Simulation summary

PET-OMat-S (machine-learned potential) run on Ga8P5As3 (Pm) finished: enthalpy of formation = -0.4 eV atom⁻¹
DFT-PBE run on V₂CuGe₄ (Cmcm, no. 63) finished: enthalpy of formation = -0.1 eV atom⁻¹
DFT (LDA) run on TiInN₂ (P4/mmm, no. 123) finished: enthalpy of formation = -0.8 eV atom⁻¹
DFT (LDA) run on polar orthorhombic zirconium(IV) oxide (remark: doubtful: it includes the strain energy of another functional's geometry) finished: enthalpy of formation = -3.8 eV atom⁻¹; vs lab value: ZrO2 (monoclinic, P21/c): formation enthalpy = -1101 kJ/mol